DFT results

[derived from the filling of voids (a learned potential's choice of filling)] TiOF2 (space group P6mm), element: K: capacity on filling it with K = 78 mAh/g
[derived from the filling of voids (a learned potential's choice of filling)] CrTiF6 (space group I4/mmm): capacity on filling it with K = 106 mAh/g
[derived from the filling of voids (a learned potential's choice of filling)] NaVF6 (space group Fm-3m), element: K: capacity on filling it with K = 118 mAh/g
[derived from the filling of voids (a learned potential's choice of filling)] CaVF6 (space group Fm-3m), element: K: capacity on filling it with K = 110 mAh/g